At the r2SCAN meta-GGA level, orthorhombic Ca2Pd2Cu [Immm, no. 71] shows a lattice parameter along the a axis of 4.268 Å, a b-axis length of 5.610 Å, a lattice constant c of 8.577 Å, a crystal density of 5.766 g/cm³, an average nearest-neighbour interatomic distance of 2.721 Å and a separation of the closest pair of atoms of 2.566 Å.
According to r2SCAN meta-GGA, a La_{Sr} center in tetragonal Sr2CaInN [P4/mmm, no. 123] (1-in-16 replacement) has a lattice parameter along the a axis of 5.328 Å, a lattice constant c of 4.861 Å, an average nearest-neighbor distance at the 2-coordinate dopant site of 2.451 Å and a per-atom volume change ΔV/V0 of -0.333 %.
According to r2SCAN meta-GGA, Au substituting for Zn in zinc-blende ZnS [F-43m] (6.25% Au) has a lattice parameter along the a axis of 5.403 Å, an average nearest-neighbor distance at the 4-coordinate dopant site of 2.455 Å and a per-atom volume change ΔV/V0 of 0.800 %.
According to GGA-PBEsol, Sc substituting for Pu in PuIr2 [Fd-3m] (1 in 8) has a lattice parameter along the a axis of 7.460 Å, an average nearest-neighbor distance at the 16-coordinate dopant site of 3.116 Å and a per-atom volume change ΔV/V0 of -0.710 %.
According to HSE06 hybrid DFT, a Bi_{Mo} center in rhombohedral CrMoF6 [R-3, no. 148] (1-in-4 replacement) has a lattice parameter along the a axis of 5.268 Å, a lattice constant c of 13.94 Å, an average nearest-neighbor distance at the 6-coordinate dopant site of 2.237 Å and a per-atom volume change ΔV/V0 of 4.060 %.
According to r2SCAN+D3(BJ), TaMoS4 [R3m] has a lattice parameter along the a axis of 3.249 Å and a lattice constant c of 36.43 Å.
At the GGA-PBEsol level, a Lu_{Gd} center in zircon-type GdVO4 (1-in-6 replacement) shows a lattice parameter along the a axis of 7.158 Å, a lattice constant c of 6.272 Å, an average nearest-neighbor distance at the 8-coordinate dopant site of 2.340 Å and a per-atom volume change ΔV/V0 of -1.121 %.
According to r2SCAN meta-GGA, tetragonal MoRh2Cu [I4/mmm, no. 139] has a lattice parameter along the a axis of 3.871 Å, a lattice constant c of 7.291 Å, a crystal density of 11.11 g/cm³, an average nearest-neighbour interatomic distance of 2.659 Å and a separation of the closest pair of atoms of 2.659 Å.
According to r2SCAN meta-GGA, an Au_{Sn} center in chalcopyrite ZnSnP2 (1-in-8 replacement) has a lattice parameter along the a axis of 5.646 Å, a lattice constant c of 11.17 Å, an average nearest-neighbor distance at the 4-coordinate dopant site of 2.413 Å and a per-atom volume change ΔV/V0 of -1.416 %.
According to r2SCAN meta-GGA, Hf substituting for Sc in ScTaAl4 [F-43m] (1 in 4) has a lattice parameter along the a axis of 7.340 Å, an average nearest-neighbor distance at the 16-coordinate dopant site of 3.065 Å and a per-atom volume change ΔV/V0 of -0.415 %.
According to GGA-PBEsol, tetragonal IrNi6Cu [P4/mmm, no. 123] has a lattice parameter along the a axis of 3.545 Å and a lattice constant c of 6.985 Å.
At the HSE06 hybrid DFT level, a Bi_{S} center in tetragonal Ag3AsS4 [I-42m, no. 121] (1-in-32 replacement) shows a lattice parameter along the a axis of 5.782 Å, a lattice constant c of 11.15 Å, an average nearest-neighbor distance at the 4-coordinate dopant site of 2.839 Å and a per-atom volume change ΔV/V0 of 0.796 %.
At the r2SCAN meta-GGA level, a W_{Zr} center in rhombohedral ScZr3O [R-3m, no. 166] (1-in-21 replacement) shows a lattice parameter along the a axis of 6.385 Å, a lattice constant c of 7.850 Å, an average nearest-neighbor distance at the 2-coordinate dopant site of 2.185 Å and a per-atom volume change ΔV/V0 of -1.359 %.
According to r2SCAN+D3(BJ), a Se_{I} center (site 2 of 8) in 8H-CdI2 [P3m1, no. 156] (1-in-24 replacement) has a lattice parameter along the a axis of 4.258 Å, a lattice constant c of 27.51 Å, an average nearest-neighbor distance at the 3-coordinate dopant site of 2.728 Å and a per-atom volume change ΔV/V0 of -0.568 %.
According to r2SCAN meta-GGA, In2GaPSb2 [P3m1] has a lattice parameter along the a axis of 4.383 Å, a lattice constant c of 10.77 Å, a crystal density of 5.317 g/cm³, an average nearest-neighbour interatomic distance of 2.619 Å and a separation of the closest pair of atoms of 2.553 Å.
At the r2SCAN meta-GGA level, tetragonal Mg2Ir5B2As [P4/mbm, no. 127] shows a lattice parameter along the a axis of 9.400 Å and a lattice constant c of 2.960 Å.